compound & symmetry & functional & remark & bulk over shear modulus & longitudinal sound speed [km/s] & transverse sound speed [km/s] & mean sound speed [km/s] & Debye temperature [K] & minimum lattice thermal conductivity [W/(m K)] \\
\hline
YTiCo$_4$ & F$\bar{4}$3m & r²SCAN & metallic, and in good metals electrons carry most of the heat & 3.34 & 5.10 & 2.36 & 2.66 & 328 & 0.94 \\
La2PdGe2 & C2/m & r²SCAN & metallic, and in good metals electrons carry most of the heat & 2.18 & 4.15 & 2.21 & 2.47 & 253 & 0.56 \\